Computed values

Compound, Functional, Energy from the start [eV]
"Si: silicon with 2 B added and 4 Si removed, in charge state −1, structure 8e7aa4", PBEsol, -0.04
"SiC: 4H-SiC with 1 C, 2 N and 1 P added, and 3 Si removed, structure fa2999", PBEsol, -13.69
"SiO2: α-quartz with 1 B added, and 1 O and 1 Si removed, in charge state −1, structure 1a5f15", PBEsol, -4.06
"HfO2: polar orthorhombic HfO2 with 1 F, 1 Si and 1 H added, and 1 Hf removed, in charge state +2, structure e9a0df", PBEsol, -0.89
"Al2O3: α-Al2O3 with 1 N added and 3 O removed, in charge state +1, structure 3ea588", PBEsol, 0.03
"In2O3: In2O3 with 1 F and 2 H added, structure eabee0", DFT (r2SCAN), -0.70
"BN: monolayer hexagonal BN with 3 C and 1 O added, and 3 B removed, structure 39f06b", PBEsol, -2.99
"ZrO2: monoclinic ZrO2 with 1 C and 2 Si added, and 2 Zr removed, structure 1f9470", PBEsol, -0.24
"AlN: AlN with 3 N, 1 Sc and 1 Si added, and 2 Al removed, in charge state +1, structure f298fe", PBEsol, 0.02